With PET-OMat-S (machine-learned potential), we obtain for AlB2-type VB$_{2}$ (under biaxial strain of -1.6% in the (0001) plane) a lowest optical-branch frequency at the BZ center (negative for an imaginary mode) of 471.3 cm^-1.